Computed values

DFT-r2SCAN gives a (112)-oriented surface of tetragonal Fe6AlGe (space group P4/mmm, #123) a surface energy γ of 2.0 J/m^2.

r²SCAN+rVV10 predicts that orthorhombic LaBiSnS5 (space group Pmc21, #26) has a magnetic moment per atom of 0.0 μ_B/atom.

DFT-r2SCAN gives Rb2TlGaS4 (space group I-42m) a bulk elastic modulus of 27 GPa.

r²SCAN+rVV10 predicts that MgPdTe (space group F-43m) has a magnetic moment per atom of 0.0 μ_B/atom.

r²SCAN+rVV10 gives monoclinic B2TeS2 (space group P21/m, #11) a V/N of 18 Å³ per atom.

HSE06 fit to orders gives trigonal BaMgFe4O8 (space group P-31m, #162) (transition: Néel) a mean-field Néel temperature T_N from HSE06 energy mapping of 1259 K, a θCW (HSE06, fit to magnetic configurations) of -1247 K, a spin-wave bandwidth (HSE06, total-energy mapping) of 131 meV and a spin-wave speed c from a spin model fitted to HSE06 energies of magnetic orderings of 34.6 km s⁻¹.

spin-polarised G0W0 from HSE06 predicts that orthorhombic CuCdO2 (space group Cmme, #67) (start: HSE06) has an E(lowest unoccupied d) − E_CBM (G₀W₀/HSE06) of 1.32 eV.

DFT-r2SCAN predicts that trigonal V3CrRu6Zn2 (space group P-3m1, #164) has a maximum local magnetic moment of 2.10 Bohr magnetons, a magnetisation μ0M of 0.00 T, an absolute spin polarisation at the Fermi level of 0.00 % and a min(E_non-FM) − EFM of -44 meV per magnetic atom.

DFT-r2SCAN predicts that monoclinic LaV3Sb4 (space group Cm, #8) has a V/N of 22 Å³ per atom.

DFT-r2SCAN predicts that tetragonal TiW4SiB2 (space group I4/mcm, #140) has a magnetic moment per atom of 0.0 μ_B/atom.

PBEsol+DMFT at 600 K with a fixed double counting, paramagnetic predicts that rhombohedral Ni2Pd2Pt (space group R-3m, #166) (double counting: fixed, bands: pbesol, kelvin: 600) has a DMFT-calculated electronic gap of the paramagnet of 0.0 eV, a DMFT quasiparticle mass enhancement m*/mb of 1.93, a DMFT-calculated electronic heat capacity coefficient per f.u. of 49.3 mJ/(mol K²), a maximum single-axis long-lived local moment of the paramagnetic phase from DMFT of 0.56 Bohr magnetons and a largest equal-time local moment along one axis in DMFT of 1.08 Bohr magnetons.

DFT-r2SCAN predicts that trigonal Ca2SnPF3 (space group P-3m1, #164) has a formation energy from the elements of -2.9 eV/atom.